r²SCAN gives F1 H1 O1 V1 (space group Cc, No. 9) a ΔEf of -2.05 eV per atom.
r²SCAN gives H6 Mn1 Na4 (space group Im3̄m, No. 229) a ΔEf of -0.17 eV per atom.
r²SCAN predicts that I2 Sc1 Sn1 Y1 (space group P2/m, No. 10) has a ΔEf of -1.20 eV per atom.
optB86b-vdW predicts that F4 Hg1 Pb1 (space group Pmc2₁, No. 26) has a ΔEf of -1.98 eV per atom.
r²SCAN+U predicts that Ba1 Cr2 F6 (space group I4₁22, No. 98) has a ΔEf of -3.11 eV per atom.
r²SCAN+rVV10 predicts that Cr1 H3 Rb1 (space group P6₃/mmc, No. 194) has a ΔEf of -0.15 eV per atom.
r²SCAN+rVV10 gives Br4 C1 Mn4 (space group I4̄, No. 82) a ΔEf of -0.58 eV per atom.
r²SCAN predicts that CsPtAg (space group P63/mmc) has a ΔEf of 0.15 eV per atom.
r²SCAN gives zinc germanium arsenide (space group P4̄m2, No. 115) a ΔEf of -0.20 eV per atom. Experimentally, ZnGeAs2 (I-42d) has a formation enthalpy of -73.2 kJ/mol, or -0.19 eV/atom.
r²SCAN+U predicts that Ag2 Cr1 F6 (space group C2/m, No. 12) has a ΔEf of -2.05 eV per atom.
r²SCAN predicts that Li1 O6 Ru1 W1 (space group P3̄1c, No. 163) has a ΔEf of -1.80 eV per atom.
r²SCAN+U predicts that vanadium dioxide (space group P6₃/m, No. 176) has a ΔEf of -2.41 eV per atom. When V2O4 (α, P21/c) is measured, the formation enthalpy is -341.1 kcal/mol, or -2.465 eV/atom (298 K).
r²SCAN gives Ca1 F4 Rb2 (space group I4/mmm, No. 139) a ΔEf of -3.47 eV per atom.
r²SCAN+rVV10 predicts that O5 Ti1 U1 (space group Pma2, No. 28) has a ΔEf of -3.19 eV per atom.
r²SCAN+U gives palladium cobaltate delafossite a ΔEf of -1.00 eV per atom.
r²SCAN predicts that Cs1 O1 Rb1 (space group P2₁/m, No. 11) has a ΔEf of -1.06 eV per atom.
r²SCAN+rVV10 predicts that Cl1 Cu3 S3 Te1 (space group R3m, No. 160) has a ΔEf of -0.32 eV per atom.
HSE06 predicts that Hf2 O6 Ti1 (space group P2₁/c, No. 14) has a ΔEf of -3.46 eV per atom.
r²SCAN+rVV10 gives bromine pentafluoride (space group Cmc2₁, No. 36) a ΔEf of -1.03 eV per atom.
r²SCAN+D4 predicts that As2 Bi2 S5 Te1 (space group P1̄, No. 2) has a ΔEf of -0.24 eV per atom.
r²SCAN+rVV10 predicts that Cu2 Mo1 Ti3 Zr2 (space group P4mm, No. 99) has a ΔEf of -0.09 eV per atom.
r²SCAN gives B2 Co1 Fe2 (space group P4/mbm, No. 127) a ΔEf of -0.23 eV per atom.
r²SCAN+U gives MnReCl6 (space group P-31m) a ΔEf of -1.12 eV per atom.
r²SCAN gives Br6 Cl1 Rb2 W1 (space group I4₁/amd, No. 141) a ΔEf of -1.17 eV per atom.